DFT results

At the r²SCAN level, the (31-44) twin boundary in Mg-type Ti (remark: not checked against measurements; r2SCAN puts another bulk phase lower; may depend on the cell's size) shows an interfacial work of separation of 3.33 J/m2.